Simulation summary

BaSiO3 [Amm2] | PBE | formation energy from the elements -2.63 eV per atom; vs lab value: BaSiO3 (P212121): formation enthalpy = -1597 kJ/mol (298 K)